Computed values

formula; symmetry; case; method; highest power factor over relaxation time (300 K) [×10¹⁰ W/(m K² s)]; highest power factor over relaxation time (600 K) [×10¹⁰ W/(m K² s)]; highest power factor over relaxation time (900 K) [×10¹⁰ W/(m K² s)]
SnTa2O6; C2/m; positive charge carriers (holes); HSE06+SOC; 14; 31; 42